Simulation summary

- VWO5 (I4mm), at 3 GPa: GGA-PBEsol lattice constant a 5.075 Å, lattice constant c 8.779 Å, density 4.625 g/cm³, mean distance to the nearest neighbour 1.800 Å, shortest distance from V to its first shell of neighbours 1.767 Å, longest distance from V to its first shell of neighbours 1.814 Å
- cubic HfO2 (#225): GGA-PBE lattice constant a 5.079 Å, density 10.67 g/cm³, mean distance to the nearest neighbour 2.199 Å, shortest distance from Hf to another atom 2.199 Å [observed: a = 5.1 Å (CaF2 type (C1)), density 10.3 g/cm³ (fluorite, high-temperature phase)]
- tetragonal CaSrSn2O6 (#123): rigid-ion Morse (force field) shear modulus (Hill average) 92.53 GPa, Young's modulus (Hill average) 232.0 GPa, elastic constant C11 299.8 GPa, elastic constant C12 86.67 GPa, elastic constant C13 84.94 GPa, elastic constant C33 300.5 GPa
- orthorhombic Ba2SrTi3O9 (#25), +4.5% shear strain between [100] and [001]: GGA-PBE (remark: doubtful: the cells may differ in a second way, such as a distortion that only some of them made, so their differences needn't come from the stated change) computed smallest direct gap 2.655 eV
- trigonal SnSi7C4Ge4 (#156), -0.8% biaxial strain in the (0001) plane: GGA-PBEsol computed band gap 0.00 eV
- spinel Co3O4, -4.5% biaxial strain in the (001) plane: GGA-PBE (remark: doubtful) energy relative to the unstrained cell 37.38 meV/atom
- tetragonal LaRuSi (#129), -1.5% biaxial strain in the (001) plane: SevenNet-0 (machine-learned potential) lowest optical phonon at the zone centre (negative if imaginary) 63.53 cm⁻¹
- orthorhombic MnCoF4 (#35): GGA-PBE longest distance from Mn to its first shell of neighbours 2.159 Å